Computed values

ScAgZnAl [F-43m] was studied in rev-vdW-DF2, where its electronic DOS in a window of about ±0.4 eV centered on the Fermi energy equals 0.326 states/eV per atom. Nb4Ta3 [I4/mmm] was studied in r²SCAN, where its electronic DOS in a window of about ±0.4 eV centered on the Fermi energy equals 1.342 states/eV per atom. A neutral nitrogen-site vacancy in ZnRuMn2N [P4/mmm] (40-atom cell) was studied in r²SCAN, where its electronic DOS in a window of about ±0.4 eV centered on the Fermi energy equals 0.445 states/eV per atom, its net spin magnetization integrated over the cell equals 0.000 Bohr magnetons and its maximum site-projected spin moment equals 3.357 Bohr magnetons. A gold substitutional on silver in ZnAgMg2Ba [I4mm] (1 in 9) was studied in HISS, where its electronic DOS in a window of about ±0.4 eV centered on the Fermi energy equals 0.564 states/eV per atom. FeCaB [P4/nmm] was studied in SCAN+rVV10, where its electronic DOS in a window of about ±0.4 eV centered on the Fermi energy equals 0.549 states/eV per atom, its spin polarisation near the Fermi level equals -41.98 % and its maximum site-projected spin moment equals 1.178 Bohr magnetons. A neutral platinum-on-silicon antisite (9-fold site) in NiPt2Si4 [R-3m] (28-atom cell) was studied in PBEsol, where its electronic DOS in a window of about ±0.4 eV centered on the Fermi energy equals 0.354 states/eV per atom. Within r2SCAN+SOC, a tin substitutional on indium (site 1 of 3) in Ga3In3P2Sb4 [Cm] (1 in 9) is found to have an electronic DOS in a window of about ±0.4 eV centered on the Fermi energy of 0.121 states/eV per atom. A neutral S vacancy (site 2 of 7) in TaW3S7Se [Cm] (24-atom cell) was studied in HSE06+D3(BJ), where its electronic DOS in a window of about ±0.4 eV centered on the Fermi energy equals 0.211 states/eV per atom. Within r²SCAN, a cadmium substitutional on chromium (4-fold site) in Cr23C6 [Fm-3m] (1 in 23) is found to have an electronic DOS in a window of about ±0.4 eV centered on the Fermi energy of 0.815 states/eV per atom. Within r²SCAN, a neutral antimony-site vacancy (next to 1 B) in In4BSb5 [Cm] (30-atom cell) is found to have an electronic DOS in a window of about ±0.4 eV centered on the Fermi energy of 0.172 states/eV per atom. The neutral ruthenium self-interstitial in RuY8 [P-62m] (27-atom cell) was studied in r2SCAN+SOC, where its electronic DOS in a window of about ±0.4 eV centered on the Fermi energy equals 1.129 states/eV per atom. A lead substitutional on arsenic in Mn3As [P2_1/m] (1 in 8) was studied in r2SCAN+rVV10 (remark: doubtful: the run may have ended in a false, metastable or unconverged electronic or spin state), where its electronic DOS in a window of about ±0.4 eV centered on the Fermi energy equals 0.560 states/eV per atom, its spin polarisation near the Fermi level equals -44.99 % and its net spin magnetization integrated over the cell equals 26.67 Bohr magnetons. A neutral yttrium-site vacancy in Ir4MnY2Si3 [P-4m2] (30-atom cell) was studied in HSE06 (remark: not the ground state), where its electronic DOS in a window of about ±0.4 eV centered on the Fermi energy equals 0.333 states/eV per atom, its spin polarisation near the Fermi level equals 1.54 %, its net spin magnetization integrated over the cell equals 12.56 Bohr magnetons and its maximum site-projected spin moment equals 4.065 Bohr magnetons. An yttrium substitutional on gold (next to 10 Au and 2 Sn) in ζ′-SnAu5 (1 in 20) was studied in optB86b-vdW, where its electronic DOS in a window of about ±0.4 eV centered on the Fermi energy equals 0.323 states/eV per atom. InCo4Se8 [F-43m] was studied in PBEsol, where its electronic DOS in a window of about ±0.4 eV centered on the Fermi energy equals 0.616 states/eV per atom. Within mBEEF, a germanium substitutional on arsenic in TiHfAsP [P-3m1] (1 in 8) is found to have an electronic DOS in a window of about ±0.4 eV centered on the Fermi energy of 0.357 states/eV per atom. Ag2Cu4O7F [P1] (close pair) was studied in HSE06, where its electronic DOS in a window of about ±0.4 eV centered on the Fermi energy equals 0.277 states/eV per atom. Within PBEsol, Pd3IrAs8 [R-3] is found to have an electronic DOS in a window of about ±0.4 eV centered on the Fermi energy of 0.318 states/eV per atom. A gallium substitutional on palladium in B2 AlPd [Pm-3m] (1 in 16) was studied in r²SCAN, where its electronic DOS in a window of about ±0.4 eV centered on the Fermi energy equals 0.286 states/eV per atom. C substituting for B in MnB [Cmcm] (12.5% C) was studied in LDA, where its electronic DOS in a window of about ±0.4 eV centered on the Fermi energy equals 0.727 states/eV per atom, its spin polarisation near the Fermi level equals 21.78 %, its net spin magnetization integrated over the cell equals 12.35 Bohr magnetons and its maximum site-projected spin moment equals 1.563 Bohr magnetons. Within PBEsol, a neutral manganese-on-palladium antisite in Pd2Pt2Fe11Mn [Amm2] (32-atom cell) (remark: doubtful) is found to have an electronic DOS in a window of about ±0.4 eV centered on the Fermi energy of 1.202 states/eV per atom, a spin polarisation near the Fermi level of -27.20 %, a net spin magnetization integrated over the cell of 61.18 Bohr magnetons and a maximum site-projected spin moment of 3.231 Bohr magnetons. Cd substituting for Ag (next to 12 Ag) in Ag3Cu2 [P4/mmm] (1 in 24) was studied in r²SCAN, where its electronic DOS in a window of about ±0.4 eV centered on the Fermi energy equals 0.271 states/eV per atom. Ti3TaSi4 [Cmc2_1] was studied in v2-sregTM, where its electronic DOS in a window of about ±0.4 eV centered on the Fermi energy equals 0.465 states/eV per atom. Within HSE06, Pb substituting for As in Y5As3 [P-31m] (1 in 18) is found to have an electronic DOS in a window of about ±0.4 eV centered on the Fermi energy of 0.572 states/eV per atom. A neutral tin-site vacancy in SnGa2Y5 [Fmmm] (32-atom cell) was studied in HSE06, where its electronic DOS in a window of about ±0.4 eV centered on the Fermi energy equals 0.743 states/eV per atom. Within SOGGA, a cadmium substitutional on copper in Ga2CuAu4Sr [R-3m] (1 in 4) is found to have an electronic DOS in a window of about ±0.4 eV centered on the Fermi energy of 0.348 states/eV per atom. Sb substituting for Al in MnAl [Pm-3m] (1 in 16) was studied in r²SCAN, where its electronic DOS in a window of about ±0.4 eV centered on the Fermi energy equals 0.536 states/eV per atom, its spin polarisation near the Fermi level equals -44.53 %, its net spin magnetization integrated over the cell equals 52.15 Bohr magnetons and its maximum site-projected spin moment equals 3.377 Bohr magnetons. Within HSE06, a neutral N vacancy (site 3 of 6) in TaW4MoN6 [P3m1] (48-atom cell) is found to have an electronic DOS in a window of about ±0.4 eV centered on the Fermi energy of 0.505 states/eV per atom. A lead substitutional on aluminum in AlZn4Cu3Y2 [P-4m2] (1 in 4) was studied in r²SCAN, where its electronic DOS in a window of about ±0.4 eV centered on the Fermi energy equals 0.504 states/eV per atom. Within LDA, a neutral magnesium-on-yttrium antisite in Sc2YMgO [P4/mmm] (30-atom cell) is found to have an electronic DOS in a window of about ±0.4 eV centered on the Fermi energy of 0.774 states/eV per atom. Within PBEsol, a neutral Rh vacancy in MgLaRh4 [F-43m] (24-atom cell) is found to have an electronic DOS in a window of about ±0.4 eV centered on the Fermi energy of 0.918 states/eV per atom. Within TM, Zr2HfS2Te3Se [Cm] is found to have an electronic DOS in a window of about ±0.4 eV centered on the Fermi energy of 0.224 states/eV per atom.